DFT results

amorphous In-Ga-Zn-O (In:Ga:Zn = 3:1:1), O atom (bonded to 1 In, 1 Ga and 1 Zn; 3.72 Å from the defect) at an O vacancy holding one H (charge -1; as H on metal; the missing O was bonded to 2 In and 1 Zn; nearest metals In at 1.6 Å, In at 2.1 Å, In at 2.2 Å, Zn at 2.6 Å and Zn at 3.1 Å) by DFT-r2SCAN (remark: such values missed their lab check; a learned potential made the glass; it may ionize in a larger cell; metals trap two of the electrons, and in HSE06 such forms are almost never as stable as charge +1) -> C_Q(¹⁷O) 4.17 MHz, asymmetry parameter η of the electric field gradient tensor 0.62
amorphous In-Ga-Zn-O (In:Ga:Zn = 1:2:1), O atom (bonded to 2 In and 1 Ga; 3.23 Å from the defect) at interstitial H (charge -1; as H on metal; nearest metals In at 1.8 Å, In at 2.6 Å, In at 3.2 Å, In at 3.4 Å and Ga at 3.4 Å) by LAK on r2SCAN geometries (remark: such values missed their lab check; a learned potential made the glass; usually not the lowest form at this charge) -> C_Q(¹⁷O) 3.74 MHz
amorphous In-Ga-Zn oxide (In:Ga:Zn = 4:1:1), O atom (bonded to 2 In, 1 Ga and 1 Zn; 3.26 Å from the defect) at interstitial H (charge +1; as a hydroxyl; nearest metals In at 2.7 Å, Ga at 2.7 Å, In at 2.7 Å, In at 2.8 Å and In at 2.9 Å) by LAK on r2SCAN geometries (remark: such values missed their lab check; a learned potential made the glass) -> C_Q(¹⁷O) 1.71 MHz
amorphous indium gallium oxide with an atomic In:Ga ratio of 1:2, O atom (bonded to 3 Ga; 3.86 Å from the defect) (the lower in coupling of 2 such) at interstitial H (charge -1; as H on metal; nearest metals Ga at 1.5 Å, In at 3.0 Å, In at 3.0 Å, Ga at 3.1 Å and Ga at 3.2 Å) by LAK on r2SCAN geometries (remark: such values missed their lab check; a learned potential made the glass; usually not the lowest form at this charge) -> C_Q(¹⁷O) 3.39 MHz
InGaZnO$_{4}$ in the amorphous phase, O atom (bonded to 2 Ga and 1 Zn; 2.72 Å from the defect) at an O vacancy (charge 0; the missing O was bonded to 1 In, 2 Ga and 1 Zn; nearest metals Ga at 1.5 Å, Ga at 1.7 Å, Zn at 2.2 Å, In at 2.4 Å and Ga at 3.5 Å) by DFT-r2SCAN (remark: such values missed their lab check; a learned potential made the glass) -> C_Q(¹⁷O) 5.93 MHz, asymmetry parameter η of the electric field gradient tensor 0.69
amorphous In-Ga-Zn-O (In:Ga:Zn = 2:2:1), O atom (bonded to 3 In and 1 Zn; 3.79 Å from the defect) at interstitial H (charge +1; as a hydroxyl; nearest metals In at 2.4 Å, In at 2.6 Å, Ga at 2.7 Å, In at 3.1 Å and In at 3.3 Å) by DFT-r2SCAN (remark: such values missed their lab check; a learned potential made the glass; includes a lasting rearrangement of the glass) -> C_Q(¹⁷O) -1.79 MHz, asymmetry parameter η of the electric field gradient tensor 0.69
amorphous In-Ga-Zn oxide (In:Ga:Zn = 4:2:3), O atom (bonded to 1 In, 1 Ga and 1 Zn; 3.67 Å from the defect) at interstitial H (charge -1; as H on metal; nearest metals In at 1.8 Å, Zn at 1.8 Å, Ga at 2.8 Å, In at 2.9 Å and Zn at 3.0 Å) by DFT-r2SCAN (remark: such values missed their lab check; a learned potential made the glass; usually not the lowest form at this charge) -> C_Q(¹⁷O) 4.26 MHz, asymmetry parameter η of the electric field gradient tensor 0.27
amorphous Ga-Zn oxide (Ga:Zn = 1:5), O atom (bonded to 4 Zn; 3.07 Å from the defect) at interstitial H (charge -1; as H on metal; nearest metals Zn at 1.7 Å, Zn at 1.8 Å, Zn at 2.6 Å, Zn at 3.3 Å and Zn at 3.3 Å) by HSE06 on r2SCAN geometries (remark: such values missed their lab check; a learned potential made the glass; usually not the lowest form at this charge) -> C_Q(¹⁷O) 2.82 MHz